Simulation summary

crystal	space group	case	theory	lowest optical phonon at the zone centre (negative if imaginary) [cm⁻¹]
tetragonal UFe2P2	P4/nmm	(001) in-plane biaxial strain of +1.5%	DFT-PBEsol	70.04
MgSc3N	Cmmm	-	MACE-MPA-0 (machine-learned potential)	121.0